Compound	Space group	Functional	θ_D from the mean sound velocity [K]
monoclinic Sn₂GeSi₅	Pm	DFT (r2SCAN)	401.9
MgZn2Ge3As6	C2	DFT (PBEsol)	291.2
orthorhombic Cu₃VS₂Te₂	Cmm2	DFT (r2SCAN)	255.5
hexagonal NaCaP	P6̄2m	DFT (LDA)	455.3
tetragonal aluminium monoxycarbide (Al₂CO)	P4̄m2	DFT (PBEsol)	813.1
monoclinic Ba₂Al₂O₅	C2/m	DFT (PBEsol)	462.9
Li2CaOTe	P4/mmm	DFT (PBEsol)	411.1
monoclinic SnSi₄	C2/m	PET-OMAD-S (machine-learned potential)	395.0
trigonal YSbO₂S	P3m1	DFT (PBEsol)	406.3
orthorhombic BaAl₂S₂Se₂	Cccm	HSE12s	251.6
orthorhombic Ti₃MoIr₂	Cmmm	hybrid DFT (HSE06)	443.6
tetragonal Ti₂Pt₂GeSi	P4̄m2	DFT (PBEsol)	349.0